Computed values

Q: What does r2SCAN give for Cd2MnTe3 (I-4m2) (plane: (0 0 1), along: 1 0 0)?
A: The ideal shear strength of the (001) planes along a is 4.76 GPa and the shear strain at the peak stress is 34 %.